DFT results

| crystal | space group | case | functional | result |
|---|---|---|---|---|
| In$_2$Cu$_{17}$ | R-3m | Ge$_{\mathrm{In}}$ defect, sublattice concentration 1/4 | GGA-PBEsol | lattice constant a 8.240 Å; lattice constant c 12.33 Å; mean distance from the doped site to its 19 nearest neighbours 3.035 Å; change in volume per atom -0.511 % |
| Y$_4$N$_3$ | Pm-3m | O$_{\mathrm{N}}$ defect, sublattice concentration 1/24 | r²SCAN | lattice constant a 4.897 Å; mean distance from the doped site to its 6 nearest neighbours 2.488 Å; change in volume per atom -0.155 % |
| Ga3Al3As4Sb2 | P3m1 | Pb substituting for Al (site 3 of 3), 1 in 12 | r²SCAN | lattice constant a 4.164 Å; lattice constant c 20.32 Å; mean distance from the doped site to its 4 nearest neighbours 2.788 Å; change in volume per atom 1.857 % |
| Ta$_2$O$_5$ | Pmmn | Mn$_{\mathrm{Ta}}$ defect, x_Mn = 12.5% | HSE | lattice constant a 3.809 Å; lattice constant b 12.81 Å; lattice constant c 3.866 Å; mean distance from the doped site to its 6 nearest neighbours 1.884 Å; change in volume per atom -2.125 % |